Simulation summary

1. InLaS2 in R-3m, No. 166: DFT (LDA) calculated smallest direct gap 2.057 eV
2. Ni4Mo in R-3m, No. 166: DFT (r2SCAN) aggregate shear-wave velocity V_S 2.785 km/s, θ_D from elastic constants 410.0 K
3. RuNb8 in I4/mmm, No. 139, uniaxial [100] strain of +1%, laterally clamped: DFT-PBEsol electronic DOS in a window of about ±0.2 eV centered on the Fermi energy 0.953 states/eV per atom, strain energy 1.520 meV per atom, σ (uniaxial, tension positive) 2.911 GPa
4. Ti3Mo4 in I4/mmm, -1.6% biaxial strain in the (001) plane: hybrid DFT (HSE06) electronic DOS in a window of about ±0.2 eV centered on the Fermi energy 0.753 states/eV per atom, strain energy 9.169 meV per atom, avg. in-plane stress (+ = tension) -6.253 GPa